Simulation summary

clean (100) surface of MgO, reaction Mg* + 2 HCl(g) + 2 PMe3(g) → Mg vacancy holding 2 H + MgCl2(PMe3)2(g) at a top Mg atom (originally bonded to 5 O), 1.41 nm² slab cell / HSE06-D3(BJ)//r²SCAN+rVV10 (remark: not checked against measurements) / ΔE_rxn per atom removed (overall reaction) -0.97 eV
(-111) crystal plane of beta-phase ZrF4, as a surface, reaction Zr* + 4 F* + HBr(g) → Zr vacancy + ZrF3Br(g) + HF(g) at a top Zr atom (originally bonded to 6 F), 1.80 nm² slab cell / HSE06-D3(BJ)//r²SCAN+rVV10 (remark: r2SCAN+rVV10 missed its lab check on which materials etch) / ΔE_rxn per atom removed (overall reaction) 2.54 eV
HfF4(s) (C2/c), etch reaction HfF4(s) + TMEDA(g) → HfF4(TMEDA)(g) (TMEDA = tetramethylethylenediamine) / r²SCAN+rVV10 / ΔE_rxn per atom removed (overall reaction) 0.56 eV
solid Ru (P63/mmc), etch reaction Ru(s) + HCOOH(g) → Ru(HCOO)(g) + 0.5 H2(g) / rev-vdW-DF2//r²SCAN+rVV10 (remark: only r2SCAN+rVV10 has a lab check's verdict) / ΔE_rxn per atom removed (overall reaction) 6.04 eV
fluorinated β-Ga2O3(010), θ(F) = 11.6 nm⁻², reaction Ga* + 3 F* + 3 iPrOH(g) → Ga vacancy + Ga(OiPr)3(g) + 3 HF(g) at a top Ga atom (originally bonded to 3 F and 2 O), 1.37 nm² slab cell / RPBE//r²SCAN+rVV10 (remark: r2SCAN+rVV10 missed its lab check on which materials etch; the surface is metastable, as it has a lower form) / ΔE_rxn per atom removed (overall reaction) 3.21 eV
a-HfO2 surface, F surface density 6.7 nm⁻², reaction Hf* + 4 F* + 3 HCOOH(g) → Hf vacancy + HfF(HCOO)3(g) + 3 HF(g) at a top Hf atom (originally bonded to 5 F and 1 O), 1.19 nm² slab cell / r²SCAN+rVV10 (remark: this method missed its lab check on which materials etch; one patch of a glass that a learned potential made; the surface is metastable, as it has a lower form) / ΔE_rxn per atom removed (overall reaction) 4.69 eV
CoCl2(10-14), reaction Co* + 2 Cl* + H(Me2amd)(g) → Co vacancy + CoCl(Me2amd)(g) + HCl(g) (Me2amd = N,N'-dimethylacetamidinate) at a top Co atom (originally bonded to 5 Cl), 1.49 nm² slab cell / rev-vdW-DF2//r²SCAN+rVV10 (remark: r2SCAN+rVV10 missed its lab check on which materials etch; its electronic state is in doubt) / ΔE_rxn per atom removed (overall reaction) 2.20 eV
pristine wurtzite ZnO(10-10), reaction Zn* + 2 HCOOH(g) → Zn vacancy holding 2 H + Zn(HCOO)2(g) at a top Zn atom (originally bonded to 3 O), 1.34 nm² slab cell / rev-vdW-DF2//r²SCAN+rVV10 (remark: r2SCAN+rVV10 missed its lab check on which materials etch) / ΔE_rxn per atom removed (overall reaction) -0.36 eV
NiCl2(s) (R-3m), etch reaction NiCl2(s) + 2 Hhfac(g) → Ni(hfac)2(g) + 2 HCl(g) / rev-vdW-DF2//r²SCAN+rVV10 (remark: only r2SCAN+rVV10 has a lab check's verdict; a structure isn't fully relaxed; another spin state is close in energy) / ΔE_rxn per atom removed (overall reaction) 0.96 eV
HfF4(100), reaction Hf* + 4 F* + 2 PMe3(g) → Hf vacancy + HfF4(PMe3)2(g) at a top Hf atom (originally bonded to 6 F), 1.52 nm² slab cell / HSE06-D3(BJ)//r²SCAN+rVV10 (remark: not checked against measurements) / ΔE_rxn per atom removed (overall reaction) 1.50 eV
bulk LaF3 (P-3c1), etch reaction LaF3(s) + pyridine(g) → LaF3(py)(g) (py = pyridine) / rev-vdW-DF2//r²SCAN+rVV10 (remark: only r2SCAN+rVV10 has a lab check's verdict) / ΔE_rxn per atom removed (overall reaction) 2.90 eV
F-terminated bixbyite In2O3(111) (3.4 F nm⁻²), reaction In* + 3 F* + 2 Ga(NMe2)3(g) → In vacancy + InF(NMe2)2(g) + 2 GaF(NMe2)2(g) at a top In atom (originally bonded to 3 O and 3 F), 1.78 nm² slab cell / RPBE//r²SCAN+rVV10 (remark: r2SCAN+rVV10 missed its lab check on which materials etch) / ΔE_rxn per atom removed (overall reaction) 3.19 eV
bulk InF3 (R-3c), etch reaction InF3(s) + CO(g) → InF3(CO)(g) / RPBE//r²SCAN+rVV10 (remark: only r2SCAN+rVV10 has a lab check's verdict) / ΔE_rxn per atom removed (overall reaction) 1.64 eV
MgCl2(10-14), reaction Mg* + 2 Cl* + 2 HCOOH(g) → Mg vacancy + Mg(HCOO)2(g) + 2 HCl(g) at a top Mg atom (originally bonded to 5 Cl), 1.56 nm² cell / HSE06-D3(BJ)//r²SCAN+rVV10 (remark: r2SCAN+rVV10 missed its lab check on which materials etch) / ΔE_rxn per atom removed (overall reaction) 3.11 eV
fluorinated monoclinic ZrO2(-111), with 18.0 F per nm², reaction Zr* + 4 F* + 3 Ga(NMe2)3(g) → Zr vacancy + ZrF(NMe2)3(g) + 3 GaF(NMe2)2(g) at a top Zr atom (originally bonded to already come out onto the surface, 6.4 Å from its site, and has 6 F), in a rebuilt form of the surface, 1.33 nm² cell / ωB97M-V//r²SCAN+rVV10 (remark: r2SCAN+rVV10 missed its lab check on which materials etch; the surface has many rebuilt forms, and lower ones may exist; the surface is metastable, as it has a lower form) / ΔE_rxn per atom removed (overall reaction) 4.02 eV
amorphous-phase AlF3, reaction Al* + 3 F* + HBr(g) → Al vacancy + AlF2Br(g) + HF(g) at a top Al atom (originally bonded to 5 F), 1.39 nm² slab cell / r²SCAN+rVV10 (remark: this method missed its lab check on which materials etch; one site of one small amorphous model) / ΔE_rxn per atom removed (overall reaction) 4.61 eV
Al2O3(s) (R-3c), etch reaction 1/2 Al2O3(s) + 3 Hacac(g) → Al(acac)3(g) + 1.5 H2O(g) / RPBE//r²SCAN+rVV10 (remark: only r2SCAN+rVV10 has a lab check's verdict) / ΔE_rxn per atom removed (overall reaction) -0.36 eV
ZnF2(s) (P42/mnm), etch reaction ZnF2(s) + 2 CO(g) → ZnF2(CO)2(g) / rev-vdW-DF2//r²SCAN+rVV10 (remark: only r2SCAN+rVV10 has a lab check's verdict) / ΔE_rxn per atom removed (overall reaction) 1.79 eV
MgF2(s) (P42/mnm), etch reaction MgF2(s) + pyridine(g) → MgF2(py)(g) (py = pyridine) / RPBE//r²SCAN+rVV10 (remark: only r2SCAN+rVV10 has a lab check's verdict) / ΔE_rxn per atom removed (overall reaction) 1.87 eV
LaCl3(10-10), reaction La* + 3 Cl* + CH4(g) → La vacancy + LaCl2(CH3)(g) + HCl(g) at a top La atom (originally bonded to 8 Cl), 1.96 nm² slab cell / rev-vdW-DF2//r²SCAN+rVV10 (remark: r2SCAN+rVV10 missed its lab check on which materials etch) / ΔE_rxn per atom removed (overall reaction) 7.17 eV
amorphous-phase HfOF2, reaction Hf* + 4 F* + 3 HCl(g) → Hf vacancy + HfFCl3(g) + 3 HF(g) at a top Hf atom (originally bonded to 6 F), 1.39 nm² slab cell / ωB97M-V//r²SCAN+rVV10 (remark: r2SCAN+rVV10 missed its lab check on which materials etch; one site of one small amorphous model) / ΔE_rxn per atom removed (overall reaction) 3.62 eV
amorphous-phase AlOF, reaction Al* + 3 F* + 2 Zn(C2H5)2(g) → Al vacancy + AlF(C2H5)2(g) + 2 ZnF(C2H5)(g) at a top Al atom (originally bonded to 4 F and 2 O), restructured surface, 1.39 nm² supercell / rev-vdW-DF2//r²SCAN+rVV10 (remark: r2SCAN+rVV10 missed its lab check on which materials etch; one site of one small amorphous model) / ΔE_rxn per atom removed (overall reaction) 5.95 eV
pristine rutile SnO2(110), reaction Sn* + 4 HCOOH(g) → Sn vacancy holding 4 H + Sn(HCOO)4(g) at a top Sn atom (originally bonded to 5 O), 1.29 nm² slab cell / rev-vdW-DF2//r²SCAN+rVV10 (remark: r2SCAN+rVV10 missed its lab check on which materials etch; sensitive to the slab's thickness; the last uptake includes an O atom's return to its site) / ΔE_rxn per atom removed (overall reaction) -1.81 eV
YF3(010), reaction Y* + 3 F* + 3 SiH4(g) → Y vacancy + YH3(g) + 3 SiH3F(g) at a top Y atom (originally bonded to 8 F), 1.66 nm² slab cell / ωB97M-V//r²SCAN+rVV10 (remark: r2SCAN+rVV10 missed its lab check on which materials etch) / ΔE_rxn per atom removed (overall reaction) 10.46 eV
fluorinated monoclinic ZrO2(-111) surface at a F coverage of 18.0 nm⁻², reaction Zr* + 4 F* + THF(g) → Zr vacancy + ZrF4(THF)(g) at a top Zr atom (originally bonded to already come out onto the surface, 6.4 Å from its site, and has 6 F), restructured surface, 1.33 nm² supercell / HSE06-D3(BJ)//r²SCAN+rVV10 (remark: not checked against measurements; the surface has many rebuilt forms, and lower ones may exist; the surface is metastable, as it has a lower form) / ΔE_rxn per atom removed (overall reaction) 1.53 eV
(100) ScF3 at the fivefold site, reaction Sc* + 3 F* + Ga(NMe2)3(g) → Sc vacancy + ScF2(NMe2)(g) + GaF(NMe2)2(g) at a top Sc atom (originally bonded to 5 F), 1.62 nm² slab cell / RPBE//r²SCAN+rVV10 (remark: r2SCAN+rVV10 missed its lab check on which materials etch; the vacancy's form may be peculiar to r2SCAN+rVV10) / ΔE_rxn per atom removed (overall reaction) 4.95 eV